With r2SCAN meta-GGA, we obtain for substitutional Ga on the As site near the interface of Al2O3 on In0.5Ga0.5As(110) (3.1 Å into the In0.5Ga0.5As from interface 1, the upper (110) face of In0.5Ga0.5As against Al2O3, at a site bonded to 2 Ga + 2 In) (remark: one site in one model; one charge is only metastable; the same calculation in HSE06 missed its lab check) an energy of the +2/+1 transition level relative to the valence-band edge of In0.5Ga0.5As of -0.18 eV, an energy of the +2/0 transition level relative to the valence-band edge of In0.5Ga0.5As of -0.26 eV, an energy of the +1/0 transition level relative to the valence-band edge of In0.5Ga0.5As of -0.33 eV, an energy of the 0/-1 transition level relative to the valence-band edge of In0.5Ga0.5As of 0.61 eV, an energy of the 0/-2 transition level relative to the valence-band edge of In0.5Ga0.5As of 0.58 eV and an energy of the -1/-2 transition level relative to the valence-band edge of In0.5Ga0.5As of 0.55 eV.